Simulation summary

HSE06 hybrid DFT run on MnF3 [C2/c], spins parallel finished: net magnetization = 1.0 μB/atom
r2SCAN meta-GGA run on GeSiC3 [Imm2, orthorhombic], at a pressure of 2.5 GPa finished: longest Si–X distance (X = first-shell neighbor) = 1.904 Å, ΔV/V_0 = -1.127 %